Relaxed structures from a DFT study of an O vacancy near the interface of Hf0.5Zr0.5O2/SiO2 on Si(001)

They can include metastable forms and reference structures, such as a clean host or a free molecule. Learned potentials proposed many of the starting structures, and made any amorphous part.

A periodic cell (H8Hf34O259Si244Zr32), relaxed in HSE06:
577
Lattice="10.8885 10.8885 0 -10.8885 10.8885 0 1.0861 -0.355 38.0228" pbc="T T T"
O -2.565 8.111 0.223
O -8.033 13.61 0.167
O 2.855 13.612 0.159
O -2.566 18.997 0.221
Si -1.422 9.264 0.276
Si -6.856 14.732 0.303
Si 4.032 14.735 0.295
Si -1.423 20.15 0.276
Si 1.598 1.721 0.43
Si 2.014 7.053 0.386
Si -6.783 9.383 0.442
Si 4.112 9.391 0.443
Si 1.597 12.611 0.42
Si 2.007 17.935 0.385
Si -3.678 6.968 0.51
Si -3.681 17.855 0.508
Si -1.709 3.569 0.631
Si -3.38 12.681 0.589
Si 7.507 12.681 0.588
Si -1.711 14.459 0.628
Si 0.247 8.144 1.556
Si -8.06 10.937 1.635
Si 2.83 10.942 1.631
Si 0.245 19.03 1.558
Si 3.027 5.456 1.729
Si -2.406 10.9 1.726
Si 8.482 10.899 1.725
Si -5.216 13.662 1.673
Si 5.671 13.666 1.669
Si 3.026 16.343 1.728
Si -2.575 5.381 1.817
Si -5.252 8.186 1.757
Si 5.638 8.187 1.757
Si -2.577 16.269 1.815
Si 0.103 2.755 1.866
Si 0.103 13.644 1.858
Si -1.099 6.792 3.007
Si -9.363 9.53 3.01
Si 1.528 9.533 3.005
Si -6.618 12.263 2.992
Si 4.27 12.266 2.989
Si -1.101 17.678 3.007
Si 1.559 4.154 3.077
Si -6.549 6.796 3.135
Si 4.342 6.797 3.135
Si -3.855 9.567 3.056
Si 7.034 9.566 3.056
Si 1.557 15.041 3.074
Si -1.107 1.288 3.201
Si -3.967 4.105 3.168
Si -1.105 12.178 3.198
Si -3.966 14.993 3.168
Si -2.544 2.704 4.444
Si 0.213 5.485 4.449
Si -7.98 8.186 4.394
Si -2.484 8.162 4.378
Si 2.91 8.188 4.39
Si -5.26 10.911 4.393
Si 5.627 10.911 4.39
Si -7.962 13.625 4.387
Si -2.541 13.593 4.442
Si 2.924 13.625 4.385
Si 0.211 16.37 4.447
Si -2.485 19.049 4.379
Si -5.25 5.463 4.546
Si -10.636 10.831 4.505
Si 0.255 10.833 4.501
Si -5.248 16.352 4.544
Si -1.16 4.088 5.777
Si 4.249 4.08 5.811
Si -3.835 6.833 5.809
Si 1.567 6.844 5.785
Si 7.053 6.832 5.811
Si -6.607 9.54 5.767
Si -1.154 9.496 5.8
Si 4.281 9.54 5.766
Si -3.909 12.25 5.785
Si 6.976 12.248 5.785
Si -9.287 12.257 5.794
Si 1.601 12.257 5.793
Si -1.16 14.976 5.779
Si 4.245 14.966 5.81
Si 1.564 17.728 5.786
Si -1.157 20.381 5.803
Si 0.208 2.725 7.136
Si 2.908 5.473 7.141
Si -5.231 8.188 7.142
Si 5.655 8.188 7.142
Si -2.527 10.886 7.118
Si 8.355 10.881 7.119
Si -5.254 13.615 7.145
Si 0.208 13.613 7.137
Si 5.629 13.612 7.144
Si 2.903 16.356 7.142
Si -2.501 5.446 7.168
Si 0.204 8.158 7.168
Si -7.941 10.903 7.165
Si 2.946 10.902 7.163
Si -2.501 16.333 7.17
Si 0.2 19.04 7.17
Si -1.181 1.359 8.476
Si -3.899 4.079 8.496
Si 1.555 4.117 8.49
Si -6.6 6.806 8.493
Si -1.148 6.807 8.536
Si 4.29 6.81 8.499
Si -9.324 9.524 8.499
Si -3.863 9.547 8.502
Si 1.565 9.529 8.504
Si 7.017 9.543 8.508
Si -6.579 12.266 8.527
Si -1.178 12.251 8.483
Si 4.305 12.262 8.529
Si -3.895 14.969 8.504
Si 1.551 15 8.496
Si -1.153 17.691 8.543
Si 2.948 2.787 9.835
Si 0.163 10.869 9.834
Si 11.047 10.862 9.825
Si 2.944 13.668 9.841
Si -5.248 5.442 9.863
Si 0.205 5.444 9.886
Si 5.643 5.445 9.87
Si -7.944 8.176 9.859
Si -2.525 8.176 9.877
Si 2.946 8.183 9.867
Si 8.354 8.171 9.884
Si -5.195 10.912 9.87
Si 5.682 10.906 9.877
Si -2.547 13.598 9.864
Si 8.335 13.593 9.853
Si 0.197 16.324 9.894
Si 1.553 1.379 11.058
Si 1.552 12.269 11.082
Si -1.216 4.087 11.185
Si -3.904 6.813 11.213
Si 1.579 6.822 11.222
Si 6.978 6.814 11.234
Si -6.532 9.527 11.189
Si 4.345 9.533 11.215
Si -1.219 14.976 11.215
Si 1.576 17.704 11.218
Si 4.309 4.105 11.276
Si -1.19 9.538 11.267
Si 9.693 9.535 11.263
Si -3.87 12.249 11.295
Si 7.013 12.246 11.288
Si 4.307 14.988 11.271
Si 0.156 2.651 12.41
Si -7.92 10.976 12.375
Si 2.958 10.98 12.416
Si 0.162 13.543 12.443
Si -2.556 5.464 12.57
Si 2.957 5.517 12.611
Si -5.207 8.174 12.627
Si 0.212 8.176 12.581
Si -2.569 16.353 12.603
Si 2.955 16.398 12.604
Si 0.204 19.055 12.573
Si 5.668 8.173 12.651
Si -2.566 10.848 12.701
Si 8.315 10.846 12.694
Si -5.221 13.621 12.669
Si 5.666 13.618 12.664
Si 1.51 4.036 13.681
Si -9.221 9.605 13.7
Si 1.515 14.938 13.715
Si 1.655 9.609 13.751
Si -1.166 6.817 13.928
Si -6.625 12.195 13.92
Si -1.116 12.211 13.934
Si 4.263 12.216 13.947
Si 9.772 12.214 13.908
Si -6.632 6.906 14.036
Si 7.009 15.012 14.022
Si -1.17 17.714 13.95
Si 4.236 6.916 14.073
Si -3.904 15.014 14.059
Si -3.893 9.475 14.15
Si 6.991 9.483 14.158
Si 2.595 2.512 15.04
Si 0.552 0.177 15.113
Si 0.04 5.176 15.053
Si 2.601 13.424 15.088
Si 0.027 16.068 15.08
Si -2.168 2.968 15.183
Si -7.62 8.757 15.17
Si 3.267 8.783 15.224
Si -5.81 10.391 15.219
Si 5.085 10.409 15.236
Si 0.55 11.078 15.171
Si -2.182 13.85 15.2
Si -5.034 5.761 15.323
Si 5.827 5.774 15.372
Si -2.653 7.846 15.469
Si 8.226 7.859 15.487
O 1.544 1.384 15.588
O 1.549 12.29 15.607
O -1.052 4.083 15.659
O -1.065 14.966 15.672
O -3.832 6.767 15.773
O 7.051 6.773 15.765
H 0.837 5.796 16.133
H 0.806 16.676 16.18
O 3.013 3.367 16.358
O 2.992 14.242 16.436
O -2.724 13.077 16.534
O 8.167 13.099 16.52
O 0.276 21.084 16.478
O 0.316 10.263 16.576
H -5.541 10.812 16.623
H 5.367 10.828 16.638
O 2.457 19.482 16.615
O 2.492 8.671 16.696
O 5.138 16.271 16.735
O 5.127 5.477 16.816
O -1.979 8.111 16.952
O -2.027 18.997 16.991
Si 1.254 20.206 17.447
Si 1.291 9.383 17.547
Si 2.558 3.381 17.91
O 6.45 14.4 17.943
O -4.415 14.474 17.882
O -0.845 5.944 17.978
Si -3.049 13.622 18.021
Si 7.863 13.614 18.021
Si 2.558 14.303 17.992
O -0.909 16.819 18.024
O 1.048 3.991 18.067
Si 5.312 15.527 18.149
Si 5.29 4.641 18.184
Si -1.097 7.529 18.195
O 0.338 8.272 18.23
O 1.045 14.916 18.154
Si -1.128 18.412 18.22
O 0.325 19.112 18.178
O -1.68 3.519 18.496
O -8.262 12.762 18.45
O -1.689 14.374 18.515
O 3.794 4.169 18.615
Si -0.395 4.526 18.636
O -8.955 10.241 18.573
O 2.639 12.822 18.604
O 3.815 15.118 18.648
O 1.979 10.282 18.703
Si -0.431 15.41 18.685
O -3.469 12.435 19.005
O 7.522 12.388 18.987
O -4.93 5.559 19.316
Si -8.85 11.617 19.4
O 5.838 5.456 19.466
Si 2.058 11.663 19.549
O -1.864 7.751 19.634
O -1.833 18.699 19.679
O 0.556 1.256 19.829
O 0.549 12.138 19.926
O -4.246 10.115 19.992
O 6.676 10.099 19.996
O -0.166 4.781 20.209
Si 7.562 11.442 20.281
Si -3.385 11.469 20.284
O -0.283 15.656 20.264
O 9.15 11.131 20.497
O -1.793 11.163 20.464
O -7.96 11.382 20.711
Si -4.487 5.212 20.836
O 2.931 11.5 20.893
Si -0.464 1.049 21.04
Si -4.7 16.066 21.038
O -3.039 4.575 21.129
Si -0.524 11.918 21.085
Si -1.658 8.015 21.227
Hf -4.87 8.812 21.317
Hf 5.999 8.828 21.325
O -3.247 15.391 21.327
Si -1.685 18.921 21.285
O -4.494 6.687 21.522
O 5.298 15.085 21.486
O 3.562 3.018 21.624
O 6.362 6.732 21.553
O -0.462 8.958 21.561
O 3.256 5.735 21.692
O -3.835 12.138 21.676
O 7.098 12.116 21.664
O 3.254 16.678 21.724
O -0.535 19.874 21.734
Zr -1.132 4.518 21.842
O -0.822 2.448 21.851
O -6.718 8.258 21.858
O -0.874 13.304 21.914
Zr -1.265 15.347 21.884
O 4.164 8.234 21.985
O -2.993 8.595 22.038
Si 4.172 4.42 22.079
O -1.525 6.624 22.111
O 7.847 8.614 22.074
O -1.589 17.492 22.104
O 1.577 7.687 22.203
O 2.879 14.068 22.217
Si 3.908 15.295 22.248
O 1.596 18.66 22.179
O 0.262 0.353 22.318
Si 3.035 7.154 22.422
O 0.11 11.17 22.379
Si 3.053 18.125 22.4
Hf -7.675 12.108 22.509
O -5.366 10.231 22.633
O 5.425 10.285 22.615
Hf 3.162 11.952 22.805
Zr 0.716 9.241 23.138
O 0.417 4.827 23.238
O 0.349 15.673 23.18
Zr 0.792 20.208 23.157
O 2.598 9.986 23.306
O -8.195 10.108 23.267
O 1.723 2.16 23.436
Zr -3.304 6.679 23.363
Zr -3.323 17.543 23.382
Hf -4.25 11.731 23.586
Hf 6.62 11.757 23.556
O -5.978 12.721 23.64
O 4.923 12.834 23.596
O 1.595 12.727 23.732
O 3.85 4.486 23.771
O -4.448 15.897 23.848
Hf -0.344 1.66 23.902
O -4.405 5.053 23.877
O 3.856 15.523 23.9
O -2.016 4.912 23.981
Hf -0.437 12.453 23.983
O -2.46 12.9 24.049
O 8.502 12.898 24.03
O -2.054 15.809 24.011
O 3.34 7.142 24.099
O -4.998 7.641 24.085
O 5.861 7.604 24.14
O 3.365 18.162 24.072
Zr 4.455 9.2 24.159
Zr -6.458 9.291 24.191
Hf 1.844 14.744 24.198
Hf 1.883 3.988 24.377
O 0.607 7.87 24.719
Zr -0.45 16.98 24.74
O 0.61 18.797 24.709
Zr -0.49 6.105 24.791
O -2.163 7.497 24.838
O -0.245 10.657 24.802
O 10.778 10.777 24.775
O -2.161 18.381 24.818
O 6.253 10.179 24.927
Hf 5.02 5.889 25.027
O -4.647 10.185 24.98
Hf 5.05 16.859 25.035
O 3.72 11.241 25.104
Zr -3.386 14.523 25.088
Zr 7.537 14.531 25.06
O 0.213 3.019 25.329
O -7.168 11.173 25.267
O 0.139 13.964 25.304
O 1.393 16.412 25.445
O 6.615 12.6 25.534
O 1.327 5.535 25.608
O -4.291 12.59 25.584
Zr -6.35 13.032 25.749
Zr 4.558 13.119 25.742
O 2.722 13.92 25.919
O 2.736 3.03 25.992
O -5.314 14.903 25.978
O 5.609 14.933 25.977
Hf 2.162 7.366 26.093
O -7.167 8.755 26.112
O 3.71 8.793 26.068
Hf 2.159 18.232 26.067
O 6.713 6.265 26.348
O -4.191 6.311 26.384
O 8.676 9.793 26.537
O 3.745 6.025 26.556
O -2.255 9.784 26.604
O -1.071 16.929 26.628
O 3.755 16.934 26.559
O -1.13 6.029 26.66
Hf 8.323 7.599 26.822
Hf -0.344 10.467 26.847
Hf 10.584 10.49 26.818
Zr 6.883 10.664 26.785
Hf -2.591 7.616 26.855
O 1.283 9.148 26.941
Zr -4.054 10.668 26.852
O 1.483 11.689 26.923
O 1.52 0.79 26.999
O -2.887 3.776 26.961
Zr -7.827 10.449 27.048
Zr 3.047 10.508 26.96
O -2.895 14.654 26.981
O 1.294 20.03 26.957
O -0.93 12.383 27.13
O -0.91 1.495 27.162
Hf 0.945 13.626 27.201
Hf 0.961 2.712 27.282
O -6.124 11.813 27.448
O 4.725 11.82 27.376
O 6.577 8.836 27.615
O -4.345 8.822 27.651
Zr -4.387 4.947 27.939
Zr -4.373 15.839 27.948
O 1.951 6.93 28.135
O -0.911 7.935 28.108
O 1.879 17.764 28.101
O -0.926 18.826 28.105
O 7.285 12.059 28.216
O -0.489 3.953 28.272
O -3.582 12.057 28.263
O -0.477 14.839 28.251
O 2.265 3.792 28.424
O 2.267 14.66 28.378
Hf -1.987 13.423 28.473
Hf 8.883 13.427 28.457
O 4.922 14.577 28.509
Zr 3.384 5.501 28.585
O -2.871 6.2 28.613
O -5.957 14.604 28.55
Zr 3.355 16.38 28.553
O -2.846 17.079 28.584
Hf -0.938 5.889 28.829
Hf -0.909 16.778 28.802
O -5.686 6.42 28.914
O 5.224 6.45 28.893
O 2.785 9.739 28.946
O -0.261 10.351 28.939
O 10.635 10.354 28.919
O -8.107 9.678 29.027
Zr 0.833 8.536 29.061
Zr 0.814 19.422 29.064
Zr -5.263 12.814 29.267
Zr 5.616 12.799 29.251
O 0.918 12.776 29.438
O 0.931 1.893 29.454
Hf -5.091 8.334 29.483
Hf 5.8 8.373 29.451
O -3.574 14.375 29.489
O 7.301 14.376 29.476
O -5.456 10.461 29.71
O 5.421 10.489 29.687
O -7.127 12.403 29.977
O 3.751 12.41 29.954
O 0.188 6.95 30.195
O 0.18 17.834 30.196
Hf 2.381 2.975 30.305
O 9.258 12.777 30.339
Hf 2.365 13.865 30.274
O -1.619 12.777 30.355
O 2.893 15.994 30.44
O 2.937 5.108 30.468
O -3.487 8.206 30.478
O 7.392 8.227 30.464
Hf -7.227 10.376 30.626
Hf 3.628 10.383 30.585
Zr 0.007 11.393 30.663
Zr 10.887 11.386 30.659
O -1.332 4.676 30.834
O -1.329 15.553 30.823
O -6.421 8.491 31.015
O 4.446 8.503 30.968
O 0.909 9.374 30.972
O 0.845 20.26 30.982
O -5.033 13.415 31.34
O 5.855 13.409 31.322
Zr -2.958 14.152 31.496
Zr 7.925 14.152 31.484
O 1.976 0.861 31.685
O 1.071 3.709 31.736
O 1.985 11.755 31.673
O 1.068 14.578 31.735
Si -3.153 8.424 32.039
Si 7.723 8.431 32.029
Si -0.295 15.392 32.041
Si -0.295 4.516 32.051
O 3.517 14.282 32.138
O 3.51 3.383 32.169
O -3.797 4.956 32.179
Hf 0.293 7.879 32.232
O -3.793 15.85 32.182
Hf 0.272 18.757 32.235
O 2.42 7.229 32.34
O -1.692 7.872 32.296
O 2.414 18.113 32.344
O -1.713 18.751 32.297
O -3.4 9.973 32.401
O 7.483 9.98 32.397
O -0.991 11.018 32.376
O 9.889 11.033 32.375
Zr 2.523 16.082 32.55
Zr 2.53 5.2 32.563
Si -6.048 13.495 32.611
Si 4.841 13.503 32.596
O 0.359 5.831 32.707
O -3.067 12.613 32.721
O 7.815 12.622 32.719
O 0.356 16.707 32.698
O -7.664 9.85 32.785
O 3.236 9.857 32.769
O -4.347 7.615 32.876
O 6.52 7.623 32.857
O 4.756 5.976 33.049
Hf 4.084 7.975 33.033
Si -2.463 11.155 33.019
Si 8.417 11.163 33.017
O -6.614 12.009 32.972
O 4.277 12.023 32.974
Hf -6.814 7.963 33.056
Si -8.13 11.373 33.078
Si 2.769 11.379 33.068
O 4.763 16.866 33.058
O -1.087 3.61 33.173
Si -4.481 5.967 33.202
Si 6.4 5.972 33.197
O -1.096 14.493 33.165
O -5.449 14.207 33.949
O 5.435 14.216 33.937
O 0.316 8.727 34.026
O 0.304 19.609 34.026
O 1.94 0.791 34.398
O 1.942 11.684 34.385
O 2.458 5.246 34.515
O 2.45 16.129 34.505
O -3.672 5.846 34.611
O -2.618 10.972 34.64
O 8.262 10.977 34.637
O -3.686 16.753 34.61
Si -0.878 3.448 34.829
Si -0.885 14.336 34.823
O 3.442 7.657 34.897
O 3.426 18.537 34.915
O 0.643 2.889 35.182
O 0.637 13.778 35.174
O -1.603 7.466 35.348
O -2.076 13.402 35.346
O 8.817 13.404 35.347
O 3.499 2.535 35.431
O -1.231 4.915 35.393
O 3.496 13.431 35.423
O -1.245 15.804 35.38
O -1.615 18.358 35.35
Si 1.971 1.951 35.541
Si 2.474 6.502 35.534
Si -0.116 8.154 35.46
Si 1.97 12.842 35.53
Si -5.766 13.686 35.475
Si 5.119 13.695 35.464
Si 2.458 17.376 35.536
Si -0.124 19.037 35.461
Si -2.378 6.065 35.579
O -4.671 12.471 35.615
O 6.216 12.483 35.608
Si -2.389 16.956 35.576
Si -3.06 12.145 35.656
Si 7.825 12.152 35.654
O 0.969 7.018 35.832
O 0.95 17.89 35.828
O -0.078 9.232 36.705
O -5.445 14.686 36.723
O 5.438 14.694 36.715
O -0.076 20.115 36.705
O 1.885 1.254 37
O 2.9 5.926 36.992
O 1.886 12.144 36.989
O 2.881 16.802 36.996
O -3.005 6.003 37.074
O -3.01 16.888 37.074
O -2.724 11.694 37.158
O 8.159 11.698 37.156
H -0.146 3.636 37.323
H -5.051 9.603 37.254
H 5.845 9.608 37.255
H -0.153 14.526 37.317
O -6.783 7.9 37.992
O 4.11 7.909 37.994
